rev-vdW-DF2//r2SCAN+rVV10 run on clean Si(111)-2×2 with adatoms, reaction SiHCl3(g) → SiCl3* + H* (dissociative adsorption; SiCl3 goes to the Si rest atom and H to the Si adatom) at an adatom and the nearest rest atom (bare Si and bare Si), 1.54 nm² supercell (remark: not checked against measurements) finished: binding energy of the reactant to the surface (negative if bound) = -0.47 eV, E_rxn of the product vs. separated reactants = -2.04 eV
rev-vdW-DF2//r2SCAN+rVV10 run on pristine Au(111) surface, reaction SiMe3(NMe2) → SiMe3* + NMe2* (dissociative adsorption), 1.16 nm² surface cell (remark: not checked against measurements) finished: E_ads of the unreacted molecule (negative = bound) = -0.76 eV, energy of reaction from isolated reactants to product, at the best site identified = 0.38 eV
rev-vdW-DF2//r2SCAN+rVV10 run on hydroxylated α-Al2O3(0001) surface (15.3 bridging OH nm⁻²), reaction O-H* + HfCl4 → O-HfCl3* + HCl (first ligand exchange), 1.37 nm² surface cell (remark: not checked against measurements) finished: E_ads of the unreacted molecule (negative = bound) = -2.35 eV, reaction energy from separated reactants to separated products, best site found = -1.69 eV
r2SCAN+rVV10 run on hydroxylated α-cristobalite SiO2(101) (4.9 OH/nm², single silanols), etch step (*O)3Si(NH2) + H2O(g) → (*O)2Si(NH2)(OH) + *OH (H2O breaking the Si-O back bond), 1.63 nm² surface cell (remark: not checked against measurements) finished: adsorption energy ΔE_ads of the unreacted species (more negative = more strongly bound) = -0.60 eV, product energy minus the sum of the isolated reactant energies = 0.48 eV, ΔE_r for the best of the sites examined (separated reactants to product) = -0.19 eV
RPBE//r2SCAN+rVV10 run on bilayer-stepped 4H-SiC(000-1), otherwise H-saturated, reaction B(CH3)3(g) → B(CH3)2* + CH3* (dissociative adsorption) at two neighbouring atoms of a step's edge (bare Si and bare Si), 2.62 nm² surface cell (remark: not checked against measurements; a structure isn't fully relaxed; its electronic state is in doubt) finished: E_ads of the unreacted molecule (negative = bound) = -0.05 eV, reaction energy with the separated reactants as the zero of energy, to the product = -1.25 eV
HSE06-D3(BJ)//r2SCAN+rVV10 run on Si0.5Ge0.5(100)-(2×1), with one F on each dimer atom, etch step (*Ge)(*Si)SiF2 + F2(g) → (*Si)SiF3 + *GeF (F2 breaking the Si-Ge back bond; once the site has reacted with 1 F2), at a site where one Si atom starts bonded to F at 1.59, F at 1.59, Si at 2.34, Ge at 2.38 Å, 1.22 nm² cell (remark: not checked against measurements; one random arrangement of the alloy) finished: adsorption energy E_ads prior to reaction, with negative values for exothermic adsorption = -0.04 eV, reaction energy with the separated reactants as the zero of energy = -6.72 eV, E_rxn at the lowest-energy site found, separated reactants → product = -6.87 eV
RPBE//r2SCAN+rVV10 run on clean Si(001)-2×1, with one Sb atom in the nearest like top site that isn't bonded to the site, reaction Si2H6(g) → Si2H5* + H* (dissociative adsorption) at the two atoms of one dimer (bare Si and bare Si), 2.36 nm² cell (remark: not checked against measurements) finished: E_ads of the unreacted molecule (negative = bound) = 0.10 eV, reaction energy with the separated reactants as the zero of energy, to the product = -1.67 eV
HSE06-D3(BJ)//r2SCAN+rVV10 run on β-Si3N4(0001) with 6.0 NH2 and 6.0 NH per nm², reaction N-SiH2(NEt2)* + N → N-SiH2(NEtCHMe)* + NH (hydrogen abstraction by a radical; following N-H* + SiH2(NEt2)2 → N-SiH2(NEt2)* + HNEt2; the grafted Si is bonded to one NH of the surface), 1.50 nm² cell (remark: not checked against measurements; no other adsorption site was searched) finished: binding energy of the reactant to the surface (negative if bound) = -0.01 eV
r2SCAN+rVV10 run on H-covered GaN(0001), reaction SiH4(g) + H* → SiH3* + H2(g) (exchange with a surface group; the molecule's Si atom gives one of its own H atoms to the leaving group, and takes the surface's) at a surface Ga atom, H on three top atoms in four, 1.05 nm² cell (remark: not checked against measurements) finished: E_ads of the unreacted molecule (negative = bound) = -0.62 eV, ΔE_rxn from the separated reactants to the separated products = -0.16 eV, energy change from separated reactants to products still adsorbed on the surface = -0.40 eV, E_des of the gaseous product = 0.24 eV
RPBE//r2SCAN+rVV10 run on aminated monoclinic HfO2(001), with 3.8 bridging NH2 and 3.8 bridging OH per nm², etch step *Hf + *OH + HCl(g) → *Hf-Cl + H2O(g) (HCl turning OH into H2O), 1.06 nm² surface cell (remark: not checked against measurements; the surface is metastable, as it has a lower form) finished: adsorption energy E_ads prior to reaction, with negative values for exothermic adsorption = 0.11 eV, overall reaction energy at the most favorable site found, separated reactants to separated products = 0.76 eV
RPBE//r2SCAN+rVV10 run on GaF3 (01-12) facet at its site of sixfold coordination, ligand transfer F* + AlCl(CH3)2 → Cl* + AlF(CH3)2, which hands Cl to a top Ga atom (originally bonded to 6 F), 2.01 nm² surface cell (remark: not checked against measurements) finished: adsorption energy E_ads prior to reaction, with negative values for exothermic adsorption = -1.25 eV, ΔE_rxn (separated reactants → separated products) = -0.34 eV, reaction energy with products still adsorbed, relative to the separated reactants = -1.65 eV, desorption energy (E_des) of the gas-phase product = 1.31 eV
RPBE//r2SCAN+rVV10 run on hydroxylated wurtzite ZnO(0001), with 5.6 bridging OH per nm², reaction O-H* + SnBr4 → O-SnBr3* + HBr (first ligand exchange), 1.08 nm² cell (remark: not checked against measurements; the polar slab has an unscreened field) finished: E_ads of the unreacted molecule (negative = bound) = -1.14 eV, ΔE_rxn from the separated reactants to the separated products = 0.79 eV, reaction energy from separated reactants to separated products, best site found = -0.09 eV, energy change from separated reactants to products still adsorbed on the surface = 0.94 eV, E_des of the gaseous product = -0.16 eV
HSE06-D3(BJ)//r2SCAN+rVV10 run on fluorinated β-phase Ga2O3(010) with 11.6 F per square nanometre, ligand transfer F* + CCl4 → Cl* + CFCl3, which hands Cl to a top Ga atom (originally bonded to 3 F and 2 O), 1.37 nm² surface cell (remark: not checked against measurements; the surface is metastable, as it has a lower form) finished: adsorption energy E_ads prior to reaction, with negative values for exothermic adsorption = -0.58 eV, reaction energy with products still adsorbed, relative to the separated reactants = -0.56 eV
r2SCAN+rVV10 run on H-covered InN(0001), reaction Mg(C5H5)2(g) + H* → MgC5H5* + C5H6(g) (exchange with a surface group; the molecule's C atom bonds to the surface group's H atom, and the rest of the molecule stays on the surface) at a surface In atom, H on three top atoms in four, 1.30 nm² cell (remark: not checked against measurements) finished: E_ads of the unreacted molecule (negative = bound) = -1.12 eV, ΔE_rxn from the separated reactants to the separated products = 0.06 eV, energy change from separated reactants to products still adsorbed on the surface = -0.53 eV, E_des of the gaseous product = 0.58 eV
HSE06-D3(BJ)//r2SCAN+rVV10 run on In2O3 (bixbyite), (111) surface, no adsorbates, ligand transfer O* + COF2 → O-COF* + F*, which hands F to a top In atom (originally bonded to 5 O), 1.78 nm² surface cell (remark: not checked against measurements) finished: adsorption energy E_ads prior to reaction, with negative values for exothermic adsorption = -1.42 eV, reaction energy with the separated reactants as the zero of energy = -1.36 eV
HSE06-D3(BJ)//r2SCAN+rVV10 with a CCSD(T) cluster correction run on 2×1-reconstructed Si(001), otherwise H-terminated, reaction SiH2Cl2(g) → SiH2Cl* + Cl* (dissociative adsorption; SiH2Cl goes to the P atom and Cl to the Si atom) at the two atoms of one dimer (bare Si and bare P), 2.36 nm² surface cell (remark: not checked against measurements) finished: E_ads of the unreacted molecule (negative = bound) = -0.44 eV
r2SCAN+rVV10 run on Ge(111) with a full layer of Cl, one on each top Ge atom, etch step H(g) → H (on its neighbour Ge), with none of the surface's bonds parted (the first reaction of H• near the Ge-Ge back bond of (*Ge)3GeCl), 1.25 nm² surface cell (remark: not checked against measurements) finished: adsorption energy E_ads prior to reaction, with negative values for exothermic adsorption = -0.06 eV, reaction energy with the separated reactants as the zero of energy = -0.41 eV
ωB97M-V//r2SCAN+rVV10 run on hydroxylated monoclinic ZrO2(-111), with 2.3 terminal OH, 2.3 bridging OH and 2.3 H2O per nm², reaction O-H* + Hf(NEtMe)4 → O-Hf(NEtMe)3* + HNEtMe (first ligand exchange), 1.33 nm² cell (remark: not checked against measurements; other bonds change too) finished: E_ads of the unreacted molecule (negative = bound) = -1.55 eV